Hg1 Mg1 S2 (No. 115) by HSE06 => calculated E_g (direct) 2.095 eV